Simulation summary

v2-sregTM gives a (110) slab of Au1 Fe1 Pt2 in P4/mmm (7.8 Å thin film) an electronic density of states near the Fermi level (within about 0.2 eV) of 0.737 states/eV per atom, a spin polarization ratio near the Fermi energy of -35.21 % and a maximum local spin moment of 3.193 Bohr magnetons. optB88-vdW gives a (10-11) slab of AlB2-type ZrB2 (8.6 Å thin film) an electronic density of states near the Fermi level (within about 0.2 eV) of 0.246 states/eV per atom. DFT (r2SCAN) predicts that the (100) surface of Mo2As3 in P21/m (12.0 Å film) has an electronic density of states near the Fermi level (within about 0.2 eV) of 0.345 states/eV per atom. r²SCAN+SOC predicts that a sheet of Pt4S3Se3Te2 in Cm (2 layers) has an electronic density of states near the Fermi level (within about 0.2 eV) of 0.177 states/eV per atom. N12 gives a (010) slab of In2 La1 Pd8 in P-1 (18.5 Å thin film) an electronic density of states near the Fermi level (within about 0.2 eV) of 0.410 states/eV per atom. DFT (r2SCAN) gives a (110) film of GdCu (about 12 Å thick, with Mg for the outermost Cu) an electronic density of states near the Fermi level (within about 0.2 eV) of 0.995 states/eV per atom, a spin polarization ratio near the Fermi energy of 23.93 % and a maximum local spin moment of 7.475 Bohr magnetons. DFT-LDA gives the (0001) surface of ZrZn3 in P63/mmc (8.6 Å film) an electronic density of states near the Fermi level (within about 0.2 eV) of 0.564 states/eV per atom. DFT (r2SCAN) gives a (100) slab of Ge2 Lu1 Mn2 in I4/mmm (3.8 Å thin film) an electronic density of states near the Fermi level (within about 0.2 eV) of 0.471 states/eV per atom, a spin polarization ratio near the Fermi energy of 5.35 % and a maximum local spin moment of 3.885 Bohr magnetons. hybrid DFT (HSE06) gives TiRuAgAl in I-4m2 an electronic density of states near the Fermi level (within about 0.2 eV) of 0.470 states/eV per atom and an average vF of 4.864 10⁵ m/s. DFT-LDA gives a (10-10) slab of Co5 Mo1 in P-62m (7.5 Å thin film) an electronic density of states near the Fermi level (within about 0.2 eV) of 1.595 states/eV per atom, a spin polarization ratio near the Fermi energy of -48.56 % and a maximum local spin moment of 1.412 Bohr magnetons. WC gives RhGeO4 in Cmmm an electronic density of states near the Fermi level (within about 0.2 eV) of 0.475 states/eV per atom. DFT-LDA predicts that a (010) slab of Au3 K1 Sn3 in Pmmn (11.5 Å thin film) has an electronic density of states near the Fermi level (within about 0.2 eV) of 0.380 states/eV per atom. MGGAC predicts that a (11-20) slab of In1 Ti2 in P63/mmc (9.4 Å thin film) has an electronic density of states near the Fermi level (within about 0.2 eV) of 1.271 states/eV per atom. HSEsol+SOC predicts that a (100) slab of marcasite-type RuN2 (4.1 Å thin film) has an electronic density of states near the Fermi level (within about 0.2 eV) of 0.326 states/eV per atom. WC gives a (001)-cut slab of In1 Mg3 Pd1 (thickness: approx. 9 Å, indexing: ordered cell) (remark: doubtful) an electronic density of states near the Fermi level (within about 0.2 eV) of 0.578 states/eV per atom. optB88-vdW gives a (100) slab of Ge3 La1 Ru1 in I4mm (6.6 Å thin film) an electronic density of states near the Fermi level (within about 0.2 eV) of 0.546 states/eV per atom. WC predicts that a (110) slab of Al1 Cr2 Fe1 in F-43m (8.0 Å thin film) (remark: doubtful) has an electronic density of states near the Fermi level (within about 0.2 eV) of 0.841 states/eV per atom, a spin polarization ratio near the Fermi energy of -38.51 % and a maximum local spin moment of 2.614 Bohr magnetons. DFT (PBEsol) predicts that a (010) slab of Co1 Mo3 Ni2 Si3 in Imm2 (4.0 Å thin film) has an electronic density of states near the Fermi level (within about 0.2 eV) of 0.704 states/eV per atom. rev-vdW-DF2 predicts that a (10-10) slab of Al3 Pd1 Rh2 Zr3 in P-62m (12.3 Å thin film) has an electronic density of states near the Fermi level (within about 0.2 eV) of 0.741 states/eV per atom. DFT-LDA gives the (100) surface of NbCu2 in I4/mmm (6.8 Å film) an electronic density of states near the Fermi level (within about 0.2 eV) of 0.816 states/eV per atom. hybrid DFT (HSE06) predicts that a (010) slab of Mn2 Se4 Ti1 in Cm (8.7 Å thin film) has an electronic density of states near the Fermi level (within about 0.2 eV) of 0.156 states/eV per atom, a spin polarization ratio near the Fermi energy of 100 % and a maximum local spin moment of 4.590 Bohr magnetons. DFT (PBEsol) predicts that a (0001) film of Ti3W4 (about 13 Å thick ({111} on the underlying cubic axes), with Ta for the outermost W) has an electronic density of states near the Fermi level (within about 0.2 eV) of 1.375 states/eV per atom. MS1 gives a (001)-cut slab of Cu2 Pt1 (thickness ≈ 11 Å, Ag substituted for the outermost Cu) (remark: doubtful) an electronic density of states near the Fermi level (within about 0.2 eV) of 0.474 states/eV per atom. optB88-vdW predicts that a (110) slab of Au2 Cu1 Pd2 in C2/m (3.5 Å thin film) has an electronic density of states near the Fermi level (within about 0.2 eV) of 0.666 states/eV per atom. BEEF-vdW predicts that the (001) surface of TiCu4 in Pnma (12.8 Å film) has an electronic density of states near the Fermi level (within about 0.2 eV) of 0.593 states/eV per atom. DFT (r2SCAN) gives a (11-20) slab of Hf1 N4 Nb2 W1 in P-6m2 (5.9 Å thin film) an electronic density of states near the Fermi level (within about 0.2 eV) of 0.523 states/eV per atom. DFT (r2SCAN) predicts that a (110) slab of Cr3 Si4 in I4/mmm (8.5 Å thin film) has an electronic density of states near the Fermi level (within about 0.2 eV) of 0.437 states/eV per atom. DFT (PBEsol) predicts that the (10-10) surface of SrPd2In in R-3m (8.0 Å film) (remark: doubtful) has an electronic density of states near the Fermi level (within about 0.2 eV) of 0.386 states/eV per atom. DFT (PBEsol) gives Cu1 Pd2 Pt1 in Cmcm an electronic density of states near the Fermi level (within about 0.2 eV) of 1.498 states/eV per atom, a Voigt–Reuss–Hill shear modulus of 60.79 GPa, a Hill-averaged Young's modulus of 166.6 GPa, a Poisson's ratio from the Hill-averaged bulk and shear moduli of 0.370, a polycrystalline longitudinal sound velocity of 4.588 km/s and an isotropic aggregate VS of 2.083 km/s. DFT-LDA gives Co1 Mo1 Rh2 in I4/mmm an electronic density of states near the Fermi level (within about 0.2 eV) of 1.057 states/eV per atom, an average vF of 3.135 10⁵ m/s, a spin polarization ratio near the Fermi energy of -17.64 % and a maximum local spin moment of 1.119 Bohr magnetons. HSE12 gives the (10-11) surface of hexagonal ZrO in P-62m (5.2 Å film) an electronic density of states near the Fermi level (within about 0.2 eV) of 0.317 states/eV per atom. DFT (r2SCAN) gives a (110) slab of Co1 Mn3 in P4/mmm (5.9 Å thin film) an electronic density of states near the Fermi level (within about 0.2 eV) of 0.667 states/eV per atom, a spin polarization ratio near the Fermi energy of -39.84 % and a maximum local spin moment of 4.143 Bohr magnetons.